arsenic dangling bond backed by two gallium atoms in the vicinity of the interface of Al2O3 with arsenic-terminated GaAs(001), 0.7 Å into the GaAs from interface 1, the upper As-terminated (001) face of GaAs against Al2O3, total charge +1, reaction: As-H → bare As + H in a nearby bond by HSE06 hybrid DFT (remark: one path at one site in one model; the bonds that change differ from those named; not checked against measurements) → final-state energy vs. neutral passivated site plus a hole at EV of GaAs 1.02 eV